Task: estimate the r2SCAN result for CuMnS4 [P21/c, monoclinic].
Answer: copper electric field gradient (Vzz) -0.36 ×10²¹ V/m², asymmetry parameter η of the Cu EFG tensor 0.64, magnitude of the Cu quadrupole coupling constant 1.93 MHz, highest Cu NQR frequency 1.03 MHz, manganese electric field gradient (Vzz) -1.10 ×10²¹ V/m² and asymmetry parameter η of the Mn EFG tensor 0.56

Q: What does r2SCAN give for BiNb4Se8 [Imm2, orthorhombic]?
A: The spontaneous magnetization is 0.022 T and the spin polarisation at the Fermi level is -62 %.